Computed values

Task: estimate the GGA-PBE result for Ga3Al2P4As in Imm2 (remark: doubtful).
Answer: electron band mass 0.38 m_0

Task: estimate the LDA result for a two-dimensional crystal of ordered GeS0.25Se0.25Te0.5 in Pm (2-layer slab) (remark: doubtful).
Answer: electron band mass 0.18 m_0

Task: estimate the LDA result for neutral N(i) in beta-trisilicon tetranitride (simulation box of 28 atoms).
Answer: total spin magnetic moment of the cell 1 Bohr magnetons and highest spin magnetic moment among all atomic sites 0.458 Bohr magnetons

Task: estimate the GGA-PBEsol result for Fe2CoNiB2 in Fmm2.
Answer: net spin moment 0.82 Bohr magnetons per atom

Task: estimate the LDA result for neutral Vac(W) (next to 5 Se and 1 Te) in WSeTe in Pm (24-site supercell, all Δμ = 0 relative to the elemental phases) (remark: doubtful: it includes the strain energy of another functional's geometry).
Answer: E_f 3.73 eV

Task: estimate the GGA-PBE result for SnSi5(11-20) surface in P3m1 (5.9-Å-thick slab passivated with hydrogen).
Answer: electron affinity (EA) 3.36 eV

Q: What does PET-OMAD-S (machine-learned potential) give for ordered Ga0.25Al0.75P0.25As0.75 in Pm?
A: The E_f is -0.42 eV atom⁻¹.

Q: What does rev-vdW-DF2 give for Sb(Se) (site 5 of 7) in ordered AlSe0.875S0.125 in Pm (1 out of 14)?
A: The ΔE_sub is 2.66 eV.

Task: estimate the GGA-PBEsol result for ordered Zr0.5Ti0.5S2(010) surface in P2_1/m (thickness t = 7.3 Å).
Answer: average nearest-neighbor distance 2.315 Å, distance between the top and bottom atomic planes of the slab 6.874 Å and shortest interatomic distance 2.204 Å

Q: What does GGA-PBE give for a (110) slab of GeNiSi (t ≈ 8 Å, outermost Si atoms replaced with Fe)?
A: The DOS within ~0.2 eV of EF is 0.563 states/eV per atom, the spin polarization ratio near the Fermi energy is -18.43 % and the highest spin magnetic moment among all atomic sites is 2.870 Bohr magnetons.

Q: What does HSEsol give for rock salt yttrium monoantimonide (remark: doubtful: the step to a band edge, which was taken from another method's bands, may not hold here)?
A: The theoretical band gap is 0.00 eV.

Q: What does GGA-PBEsol give for ordered W0.5Mo0.5N(100) surface in Pmm2 (thickness t = 4.3 Å)?
A: The WF is 4.34 eV.

Task: estimate the GGA-PBEsol result for zinc blende Si0.5Ge0.5(110) surface in F-43m (3.9-Å-thick slab passivated with hydrogen).
Answer: distance between the slab's top and bottom atomic planes, not counting H 1.912 Å and minimum pair distance r_min (H atoms omitted) 2.376 Å

Q: What does GGA-PBEsol give for scandium orthotantalate in Cmmm?
A: The mean atomic volume is 11.8 Å³/atom.

Task: estimate the PBE+D3 result for a sheet of BiSbI6 in R3 (1 layer).
Answer: mh* (harmonic average over directions) 1.620 m_0

Q: What does RPBE give for TiSiC2 in P3m1 (remark: doubtful: it includes the strain energy of another functional's geometry)?
A: The E_f is -0.14 eV atom⁻¹.